Q: What does rev-vdW-DF2 give for the reaction HCOOH* → CHOH* + O* on Ru(10-15) precovered with 1.2 dmpd per nm² (1.69 nm² cell, dmpd: 2,4-dimethylpentadienyl)?
A: The oxygen-carbon distance in the activated complex (bond being broken) is 1.91 Å, the imaginary frequency of the transition state (magnitude, rigid slab) is 328 1/cm, the q_Bader(ads) at the TS is -0.72 e and the zero-point energy contribution to the forward activation barrier is -0.07 eV.